Computed values

RPBE on r2SCAN+rVV10 geometries run on one Sb atom on free-standing monolayer 1H-WS2 with one S vacancy in the upper face (remark: the same calculation in r2SCAN+rVV10 missed its lab check) finished: −ΔE_ads at the most stable site, relative to the free atom = 2.07 eV, energy at the penetration transition state, referenced to the free atom = 5.80 eV, ΔE_min (ref. adatom on pristine sheet) = -2.17 eV, transition-state energy of through-layer migration, adatom on the pristine layer as reference = 5.71 eV